Simulation summary

| compound | case | method | remark | precursor-state adsorption energy before reaction (negative = bound) [eV] | energy change on going from the separated reactants to the product [eV] |
|---|---|---|---|---|---|
| Si(001)-(2×1):H surface, apart from the reacting sites | reaction Ge2H6(g) → GeH3* + GeH3* (dissociative adsorption) at neighbouring atoms of two dimers in one row (bare Si and bare Si), cell cross-section 2.36 nm² parallel to the surface | RPBE//r2SCAN+rVV10 | not checked against measurements | 0.33 | -2.05 |